Simulation summary

formula; case; functional; remark; result
amorphous indium gallium zinc oxide with an atomic ratio of In:Ga:Zn = 3:2:1; "O atom (bonded to 3 In and 1 Ga; 3.29 Å from the defect) at interstitial H (charge -1; as H on metal; nearest metals In at 1.9 Å, In at 1.9 Å, Zn at 2.7 Å, In at 3.2 Å and In at 3.3 Å)"; LAK on r²SCAN geometries; "such values missed their lab check; a learned potential made the glass; usually not the lowest form at this charge"; ¹⁷O quadrupolar coupling constant C_Q -2.50 MHz
amorphous form of InGaZnO4; "O atom (bonded to 2 Ga and 1 Zn; 3.94 Å from the defect) at an O vacancy holding two H (charge +2; as one H on metal and a hydroxyl; the missing O was bonded to 3 In and 1 Zn; nearest metals In at 1.8 Å, Zn at 2.0 Å, In at 2.4 Å, In at 2.6 Å and Ga at 3.5 Å)"; HSE06 on r²SCAN geometries; "such values missed their lab check; a learned potential made the glass; includes a lasting rearrangement of the glass"; ¹⁷O quadrupolar coupling constant C_Q 6.00 MHz
amorphous indium gallium zinc oxide with an atomic ratio of In:Ga:Zn = 1:4:1; "O atom (bonded to 1 In and 2 Ga; 3.29 Å from the defect) at an O vacancy holding one H (charge -1; as H on metal; the missing O was bonded to 1 In and 2 Ga; nearest metals Ga at 1.7 Å, In at 1.8 Å, Ga at 2.3 Å, Ga at 3.2 Å and Ga at 3.3 Å)"; r2SCAN meta-GGA; "such values missed their lab check; a learned potential made the glass; metals trap two of the electrons, and in HSE06 such forms are almost never as stable as charge +1"; "¹⁷O quadrupolar coupling constant C_Q 4.99 MHz; asymmetry parameter η of the electric field gradient tensor 0.55"
amorphous In-Ga-Zn oxide (In:Ga:Zn = 5:1:6); "O atom (neighbours Zn at 2.01 Å (which has 5 O), In at 2.12 Å (6 O), In at 2.17 Å (6 O), In at 2.23 Å (5 O); 2.52 Å from the defect) at an O vacancy holding two H (charge 0; as two H on metals; the missing O was bonded to 1 In, 1 Ga and 1 Zn; nearest metals Zn at 1.9 Å, Ga at 1.9 Å, In at 2.3 Å, Zn at 3.4 Å and Zn at 3.5 Å)"; r2SCAN meta-GGA; "such values missed their lab check; a learned potential made the glass"; "¹⁷O quadrupolar coupling constant C_Q -1.51 MHz; asymmetry parameter η of the electric field gradient tensor 0.26"